Computed values

| compound | symmetry | system | theory | remark | formation energy [eV] |
|---|---|---|---|---|---|
| V3Ni4Si4 | Immm | neutral vanadium vacancy defect (6-fold site), relative to the pure elements, supercell of 33 atoms | DFT (r2SCAN) | doubtful: it includes the strain energy of another functional's geometry | 1.14 |
| Ag3GaBi3S8 | R-3m | neutral O interstitial, 30-atom cell, from the pure elements | r²SCAN+D3(BJ)-ATM | - | -0.60 |
| MgScAu4Al2 | R-3m | neutral gold vacancy defect (next to 4 Al, 6 Au, 1 Mg and 3 Sc), relative to the pure elements, supercell of 32 atoms | DFT-PBEsol | - | 0.98 |
| InGaB2P4 | Amm2 | neutral Ga interstitial, 32-atom cell, from the pure elements | DFT (r2SCAN) | - | 3.26 |
| MgZr2Rh | P4mm | neutral Zr vacancy (4-fold site), 32-atom cell, from the pure elements | DFT (r2SCAN) | - | 4.01 |
| MoPAs | C2/m | neutral arsenic vacancy defect, relative to the pure elements, supercell of 36 atoms | DFT (r2SCAN) | - | 1.90 |
| La2RuZn3 | R-3m | neutral zinc vacancy defect, relative to the pure elements, supercell of 24 atoms | DFT (r2SCAN) | - | 1.40 |
| LaYPd5Ga2 | P4/mmm | neutral interstitial palladium, relative to the pure elements, supercell of 36 atoms | PET-OMat-S (machine-learned potential) | - | 0.54 |
| LaF2I | R-3m | neutral lanthanum vacancy defect, relative to the pure elements, supercell of 32 atoms | DFT (LDA) | doubtful: it includes the strain energy of another functional's geometry | 10.34 |
| ordered Cd0.75Zn0.25Se | P-43m | neutral selenium vacancy defect, relative to the pure elements, supercell of 32 atoms | DFT (LDA) | - | 2.70 |
| TaNbRu4Co2 | Pmm2 | neutral Co-on-Ta antisite, 32-atom cell, from the pure elements | DFT (r2SCAN) | - | 1.23 |
| HfSnSSe3 | - | neutral sulfur-on-tin antisite defect in a sheet, relative to the pure elements, supercell of 24 atoms | hybrid DFT (HSE06) | - | 2.55 |
| InGa6As3Sb4 | Imm2 | neutral Sb vacancy (site 1 of 4), 28-atom cell, from the pure elements | DFT (LDA) | doubtful: it includes the strain energy of another functional's geometry | 2.22 |
| Y8GaTe4S3 | R-3m | neutral yttrium vacancy defect (3-fold site), relative to the pure elements, supercell of 32 atoms | r²SCAN+SOC | doubtful: it includes the strain energy of another functional's geometry | 1.32 |
| Ca3Pd7Ag2 | C2/m | neutral calcium vacancy defect (16-fold site), relative to the pure elements, supercell of 36 atoms | PET-OMat-S (machine-learned potential) | - | 3.02 |
| ordered La7In0.5Al0.5 | P4/mmm | neutral interstitial indium, relative to the pure elements, supercell of 32 atoms | BEEF-vdW | doubtful: it includes the strain energy of another functional's geometry | 0.58 |
| MoGeO4 | I41md | neutral Ge vacancy, 24-atom cell, from the pure elements | hybrid DFT (HSE06) | doubtful: it includes the strain energy of another functional's geometry | 3.00 |
| Y3Sc5N8 | Cm | neutral nitrogen vacancy defect (site 5 of 8), relative to the pure elements, supercell of 32 atoms | SevenNet-l3i5 (machine-learned potential) | - | 3.35 |
| Cd3HgZn4S8 | Pm | neutral Cd vacancy (site 1 of 3), 32-atom cell, from the pure elements | MS0 | doubtful: it includes the strain energy of another functional's geometry | 3.83 |
| sodalite-type Cd4Al6O12S | - | neutral aluminum-on-cadmium antisite defect, relative to the pure elements, supercell of 46 atoms | MS1 | doubtful: it includes the strain energy of another functional's geometry | -1.61 |
| GaAlNAs | Cm | neutral aluminum vacancy defect (next to 3 N), relative to the pure elements, supercell of 36 atoms | MACE-MPA-0 (machine-learned potential) | doubtful: it relaxed to a cell whose proportions differ from the given one's by over 8% | 3.71 |
| CsAuSe2S | C2/c | neutral sulfur vacancy defect, relative to the pure elements, supercell of 30 atoms | DFT (LDA) | doubtful: it includes the strain energy of another functional's geometry | 0.55 |
| Rh2Ni5Al7 | P2/m | neutral Al vacancy (site 2 of 4), 28-atom cell, from the pure elements | DFT (LDA) | doubtful: it includes the strain energy of another functional's geometry | 2.96 |
| AgCu3 | P4/mmm | neutral Cu vacancy (next to 12 Cu), 32-atom cell, Cu-rich | hybrid DFT (HSE06) | doubtful: it includes the strain energy of another functional's geometry | 0.89 |
| HfTi2C3 | I4/mmm | neutral Hf vacancy, 30-atom cell, from the pure elements | AM05 | doubtful: it includes the strain energy of another functional's geometry | 9.60 |
| VFeSb | P63/mmc | neutral vanadium-on-iron antisite defect, relative to the pure elements, supercell of 36 atoms | DFT (r2SCAN) | doubtful | -1.20 |
| YPdSn | P31m | neutral tin-on-palladium antisite defect (next to 3 Sn and 6 Y), relative to the pure elements, supercell of 27 atoms | DFT (r2SCAN) | - | 1.69 |
| KInW2O8 | P-3m1 | neutral O interstitial, 36-atom cell, from the pure elements | hybrid DFT (HSE06) | - | 1.15 |
| ordered Rb0.5K0.5SrI3 | R3 | neutral argon interstitial defect, relative to the pure elements, supercell of 30 atoms | DFT-PBEsol | - | 0.25 |
| MgAu6In | P-6m2 | neutral Au vacancy (site 1 of 2), 24-atom cell, from the pure elements | hybrid DFT (HSE06) | doubtful: it includes the strain energy of another functional's geometry | 0.51 |
| Hf2TiInN | P4/mmm | neutral titanium-on-indium antisite defect, relative to the pure elements, supercell of 30 atoms | BLYP | doubtful: it includes the strain energy of another functional's geometry | -0.45 |
| Zr3Pd4Sb4 | P1 | neutral Zr interstitial, 33-atom cell, from the pure elements | r²SCAN+SOC | doubtful: it includes the strain energy of another functional's geometry | -1.30 |